Calculations on the gas-phase reaction MoH2Cp2 + SiH3OH → MoH(OSiH3)Cp2 + H2 (second reactant: a molecular model of a lone silanol, in its smallest model; surface modeled: silica) with PW6B95-D3(BJ)//ωB97X-D3(BJ) (remark: not checked against measurements) yield a ΔH of reaction at 298 K of 0.2 kJ mol⁻¹.
Calculations on the reaction O-MoCl4* + H2O + H2O → O-MoCl3(OH)* + HCl + H2O (co-reactant's ligand exchange; following O-H* + MoCl5 → O-MoCl4* + HCl; the grafted Mo is bonded to one O of the surface) on hydroxylated (101) surface of α-cristobalite SiO₂, 4.9 OH nm⁻², all single silanols (1.63 nm² cell) with HSE06-D3(BJ)//r2SCAN+rVV10 with a CCSD(T) cluster correction (remark: not checked against measurements) yield a joint adsorption energy of the two molecules in the pre-reaction state, bound if negative of -1.37 eV, an energy change on going from the separated reactants to the separated products of 0.08 eV, a reaction energy excluding product desorption (separated reactants to adsorbed products) of -0.74 eV and an overall ΔE for desorbing the two volatile by-products of 0.83 eV.
With GGA-PBEsol, we obtain for antisite disorder in Al3Li (Pm-3m) (long-range order parameter 0.00, where 1 is ordered and 0 random) a typical Li–Li nearest-neighbor distance of 2.83 Å, a typical interatomic distance from lithium to the closest aluminum atom of 2.80 Å and a typical Al–Al nearest-neighbor distance of 2.81 Å.
With B2GP-PLYP-D3(BJ)//ωB97X-D3(BJ), we obtain for the gas-phase dissociation GaF2(OH) → GaF(OH) + F (remark: not checked against measurements) an energy required to break the bond at T = 0 K of 5.24 eV.
With HSE06 ΔSCF on r2SCAN+rVV10 geometries, we obtain for a surface Si atom (bonded to 3 Si, and to N of the adsorbate; 0.4 Å below the adsorbate-free surface's top heavy atom) beside intact adsorbed tBuNH2 on clean Si(100)-p(2×2) with buckled dimers (coverage 0.85 per nm²) a BE(Si 2p3/2) relative to E_vac of the surface prior to adsorption (single-line experimental calibration) of 105.10 eV and a ΔBE(Si 2p3/2) vs. the substrate peak of 0.80 eV.
With RPBE, we obtain for Mn substituting for Cu at the coincidence interface of Al-terminated θ-CuAl2(001) with O-terminated α-quartz SiO2(0001) (one solute atom per 1.08 nm², matched at 3:5 surface cells, rotated by 15°, SiO2 strained by 3.5% and -0.4%) (remark: not checked against measurements; an idealized interface, with no sites tried inside the SiO2; the partner has distorted) a solute segregation energy to the energetically preferred site from a substitutional site in bulk CuAl₂ (negative if bound) of -0.17 eV.
With optB86b-vdW on r2SCAN geometries, we obtain for vacancy-mediated lanthanum diffusion in TiAl₃ (I4/mmm, #139) (on Al's site, paired with a vacancy of Al, rich limits set by the pure elements or spontaneous vacancies, ignoring other compounds) (remark: the same calculation in r2SCAN missed its lab check; diffusion in real samples may be far faster) a Ti-rich activation energy for diffusion via equilibrium vacancies of 2.56 eV and an Al-rich activation energy for diffusion via equilibrium vacancies of 3.10 eV.
With transition-state theory on rev-vdW-DF2//r2SCAN+rVV10, we obtain for tricarbonyl(trimethylenemethane)ruthenium adsorbed on a full inhibitor layer of trichloro(propyl)silane (bound by Si(nPr)Cl3 → SiC3H7Cl* + 2 Cl*; 1.3 per nm²), less one molecule per cell, on bare Ru(0001) (1.57 nm² cell) (remark: not checked against measurements; with estimated vibrations) an Arrhenius activation energy for molecular desorption (250 °C) of 3.27 eV, a log10(k_des/s⁻¹) for molecular desorption at 150 °C of -20.7, a log10(k_des/s⁻¹) for molecular desorption at 250 °C of -13.3 and a log10(k_des/s⁻¹) for molecular desorption at 350 °C of -8.2.
Calculations on the gas-phase reaction B(NEtMe)3 → BH(NEtMe)2 + MeN=CHMe with ωB97M(2)//PBE0-D3(BJ) (remark: not checked against measurements) yield an enthalpy change of the reaction at 298 K of 137.9 kJ mol⁻¹.
With ωB97M-V/SMD//B3LYP-D4, we obtain for the second transition state in the aqueous cleavage of the Si-O bond of SiF3-OSi(OH)3 (a cluster model of SiO2) by water (helped by H2SO4) (3 further explicit waters, etchant at 1 mol/L, its parts already together, associative path; at this point: 2 H transfers) a Wiberg bond index (WBI) for the Si-O bond to the departing group of 0.70, a net atomic charge of the silicon centre from intrinsic atomic orbitals of 2.05 e and a net atomic charge of the leaving O from IAO population analysis of -1.02 e.
Calculations on magnesium on the titanium site (Mg_{Ti}) in antiferrodistortive SrTiO₃ (charge -2, atom: O with 1 Ti at 1.84 Å, 1 Mg at 2.03 Å and 4 Sr at 2.60 to 2.87 Å, 2.0 Å from the defect) with PBEsol ΔSCF on r2SCAN geometries (remark: such values missed their lab check) yield an O 1s XPS chemical shift vs. the equivalent site in the defect-free crystal of -0.16 eV and an O 1s core-level binding energy shift relative to the average over O sites in the perfect crystal of -0.16 eV.
Calculations on dissociative electron ionisation of an isolated Pd(PF₃)₃ molecule into Pd(PF₃)₂⁺, neutral PF₃ and 2 outgoing electrons with r2SCAN-D4//ωB97X-D3(BJ) (remark: not checked against measurements) yield a reaction threshold energy from thermochemistry at 0 K of 9.65 eV.
With r2SCAN+rVV10//rev-vdW-DF2, we obtain for the CHCHCHC + O → CCHCHC + OH reaction with all species adsorbed on Ni(111) (remark: the same calculation in rev-vdW-DF2 missed its lab check) an activation energy Ea (reference: reactants adsorbed separately) of 1.48 eV.
Calculations on Ta on Al's site paired with one Al vacancy in Al3Ta (I4/mmm) (D022 structure) with r²SCAN (remark: this method missed its lab check on diffusion in compounds) yield a basal-plane migration energy of 1.54 eV, an activation enthalpy of diffusion perpendicular to c, ΔHf + ΔHm, at stoichiometry and 300 °C of 4.33 eV, an activation energy for basal migration, measured from the lowest-lying metastable configuration on the path of 0.70 eV, a migration energy Em (∥ c) of 1.89 eV and a c-axis diffusion activation energy Q, E_f + Em, stoichiometric composition at 300 °C of 4.68 eV.
Calculations on an O vacancy with 2 N in place of 2 O beside it near the interface of amorphous HfO2 on amorphous In3GaZn2O8 (0.1 Å into the amorphous HfO2 from interface 1) with r²SCAN (remark: one site in one model; a metastable level in HSE06; the glass itself may hold the carrier; a nearby site is lower; a lower state of another sort isn't counted; the defect moves or rebonds away from this site; includes a wider rearrangement of the stack; the same calculation in HSE06 missed its lab check) yield a trap energy ET − EV for the +2/+1 transition, with respect to the a-In₃GaZn₂O₈ valence band of 0.91 eV.
Calculations on the reaction MoHCp(CO)3(g) + 10/3 O3(g) → Mo(s) + 5 CO2(g) + 3 CO(g) + 3 H2(g) with ωB97M(2) with measured sublimation enthalpies (remark: the same calculation in ωB97M-V missed its lab check) yield a ΔH_rxn(298 K) of -25.86 eV.